Calculated properties

mixed OH- and H-terminated Si(100)-(2×1), one of each on every dimer, OH all on one side of the dimer row, reaction O-H* + GaMe3 → O-GaMe2* + CH4 (first ligand exchange), cell cross-section 1.18 nm² parallel to the surface | ωB97M-V//r2SCAN+rVV10 (remark: r2SCAN+rVV10 missed its lab check on barriers) | activation energy from the adsorbed state 1.09 eV | apparent activation energy (TS relative to the separated reactants) 0.15 eV | reverse reaction barrier relative to the adsorbed product state 1.68 eV
a-SiO2 surface, OH coverage 4.1 nm⁻², reaction O-H* + BCl3 → O-BCl2* + HCl (first ligand exchange), cell cross-section 1.45 nm² parallel to the surface | r2SCAN+rVV10 (remark: this method missed its lab check on barriers; one patch of a glass that a learned potential made) | activation energy from the adsorbed state 0.30 eV | apparent activation energy (TS relative to the separated reactants) -0.54 eV | reverse reaction barrier measured from an intermediate 0.32 eV | effective energy barrier including the desorption step (largest climb from any state to any later state) 0.40 eV